{"compound": "TmMnGe", "space_group": "P6̄2m", "method": "r²SCAN", "L*": 75, "redness (a*)": -2, "CIELAB b* (+ yellow, − blue)": 4, "C*": 5}
{"compound": "Pt₆AuIn", "space_group": "P4/mmm", "method": "r²SCAN", "Pt 5d orbital occupancy per atom": 9.0, "barycentre of the filled part of the Pt 5d band referenced to the Fermi energy [eV]": -3.11, "Au 5d orbital occupancy per atom": 9.6, "barycentre of the filled part of the Au 5d band referenced to the Fermi energy [eV]": -4.45, "In 5s orbital occupancy per atom": 1.1, "barycentre of the filled part of the In 5s band referenced to the Fermi energy [eV]": -7.27}
{"compound": "Sr₂Zn₄Ge₃Si", "space_group": "P4̄m2", "method": "r²SCAN", "ρ × λ (worst axis) [×10⁻¹⁶ Ω m²]": 119}
{"compound": "ZrRuPdIn", "space_group": "F4̄3m", "method": "r²SCAN", "In 5s orbital occupancy per atom": 1.1, "barycentre of the filled part of the In 5s band referenced to the Fermi energy [eV]": -6.69, "In 5p orbital occupancy per atom": 2.3, "barycentre of the filled part of the In 5p band referenced to the Fermi energy [eV]": -3.41}